DFT results

* m-Hf₀.₅Zr₀.₅O₂ (1̄11) slab in vacuum (P21/c, 6 cation layers), Hf and Zr in alternate planes, bare, doped with 1 Ce for Hf per 44 Å² cell, dopants in the middle layers: r²SCAN on r²SCAN+rVV10 geometries (remark: not checked against measurements) solution energy (taking up fluorite CeO2 and giving off monoclinic HfO2) 0.921 eV per Ce, magnitude of the change on doping in the vacuum-level step 0.09 eV
* free-standing (001) slab of polar orthorhombic (Pca21) ZrO₂ with 6 cation layers, 1×2 slab, polar direction c, coverage of 2 OH⁻ (positive face) and 2 H⁺ (negative face) per 53 Å² cell, 1 substitutional Ce per cell on the Zr sublattice in the negative face's first cation plane: r²SCAN+rVV10 (remark: not checked against measurements) solution energy (taking up fluorite CeO2 and giving off monoclinic ZrO2) -0.278 eV per Ce